[PBEsol] Be4Te3Se in P-43m: conduction-band effective mass = 0.37 mₑ
[LDA] SnGeSi4O12 in C2: conduction-band effective mass = 0.91 mₑ
[optB88-vdW] indium gallium selenide (In3GaSe4) in Pm, sheet, 1 layer: conduction-band effective mass = 0.18 mₑ
[r²SCAN] Ba4Zr2HfPbO12 in I4/mmm (remark: doubtful): conduction-band effective mass = 0.62 mₑ
[r²SCAN+D3(BJ)] Mo4S5SeTe2 in Cm: conduction-band effective mass = 0.61 mₑ
[PBE] SnSiC2 in P3m1: conduction-band effective mass = 0.34 mₑ
[LDA] Sn3Ge5S3Se5 in Pm, sheet, 2 layers: conduction-band effective mass = 0.24 mₑ
[r²SCAN] ZrSn2Se3S3, sheet: conduction-band effective mass = 0.58 mₑ
[PBEsol] AlGaB2N4 in Amm2: conduction-band effective mass = 0.50 mₑ
[PBEsol] NaLiSi4N6 in Cm: conduction-band effective mass = 0.47 mₑ
[PBE] Zn3TeO2 in Cmc21: conduction-band effective mass = 0.10 mₑ
[PBE] MgZn3S3Te in Amm2: conduction-band effective mass = 0.17 mₑ